We ran HSE06 on a (010)-oriented surface of MnCu2Zn6 [C2/m] (film thickness 5.7 Å) (remark: not the ground state) and found that its work function Φ is 4.16 eV.
We ran MS1 on a (11-20)-oriented surface of SrAuP [P-6m2] (film thickness 4.3 Å) and found that its E_vac − E_CBM is 2.57 eV.
We ran PBEsol on V substituting for Ti in ZrTi2Mo [P4/mmm] (1 in 16) and found that its DOS within ~0.4 eV of EF is 1.411 states/eV per atom.
When a (010)-oriented surface of Cd5S3SeTe [Imm2] (film thickness 8.5 Å) is calculated with LDA (remark: doubtful: it includes the strain energy of another functional's geometry), the γ_surf is 0.43 J m⁻².
We ran r2SCAN+SOC on MgMnP [P4/nmm] and found that its net magnetization is 0.82 μB/atom.
When V2WFe4Ga [Pmmm] is calculated with vdW-DF-cx (remark: doubtful), the DOS within ~0.4 eV of EF is 1.063 states/eV per atom, the electron spin polarization in an energy window around EF is 36.35 % and the maximum atom-resolved spin moment is 1.657 Bohr magnetons.
We ran WC on Cs2GeF2Cl4 [I4/mmm] and found that its theoretical largest Eg near the Fermi energy is 3.090 eV and its theoretical HOMO-LUMO gap is 3.090 eV.
We ran r2SCAN on a (101)-oriented surface of IrRh2Al3 [P4/mmm] (film thickness 11.3 Å) and found that its DOS within ~0.2 eV of EF is 0.270 states/eV per atom.
We ran PET-OMat-S (machine-learned potential) on palladium incorporated on the silicon sublattice (PdSi) in Hf3Si2 [P4/mbm] (1 out of 12) and found that its ΔE_sub is 1.24 eV.
When a (001)-oriented surface of Ba5P4 [Cmce] (film thickness 12.5 Å) is calculated with HSE06, the E_vac − E_CBM is 1.12 eV.
We ran r2SCAN+D3(BJ) on HgPF6Br [P1] and found that its enthalpy of formation is -2.28 eV atom⁻¹.
We ran PBEsol on a (10-10) film of Mn3Cu4Ge2 (~12 Å thick, indexed on the ordered crystal's axes, outermost Cu replaced by Pd) and found that its work function Φ is 4.61 eV.
We ran LDA on a (110)-oriented surface of B2 ScIr [Pm-3m] (film thickness 11.3 Å) and found that its work function Φ is 4.07 eV.
We ran PBEsol on hydrogen incorporated on the oxygen sublattice (HO) in LiFeC2O6 [R-3] (1 out of 24) (remark: not the ground state) and found that its total spin moment per cell is 19 Bohr magnetons and its maximum atom-resolved spin moment is 3.895 Bohr magnetons.
We ran PBEsol on a (100)-oriented surface of Ag2AuVS4 [I-42m] (film thickness 11.1 Å) and found that its E_vac − E_CBM is 5.47 eV.
When neutral hydrogen in an interstitial position (H_{i}) in IrCo6Ni [P-6m2] (24-atom simulation cell) is calculated with r2SCAN, the DOS within ~0.4 eV of EF is 0.742 states/eV per atom, the electron spin polarization in an energy window around EF is -54.87 %, the total spin moment per cell is 36.57 Bohr magnetons and the maximum atom-resolved spin moment is 1.938 Bohr magnetons.